At the PBEsol on r²SCAN geometries level, Cu impurity in Ir (space group Fm-3m) (remark: the same calculation in r2SCAN missed its lab check on differences between solutes) shows an equilibrium activation energy for diffusion by the vacancy mechanism, relative to its most stable site of 4.31 eV.

According to ωB97M-V//ωB97X-D3(BJ), the gas-phase dissociative ionization e⁻ + ZnCl(OtBu) → ZnCl⁺ + OtBu + 2 e⁻ (remark: not checked against measurements) has a minimum energy thermochemically required for the reaction at 0 K of 12.49 eV.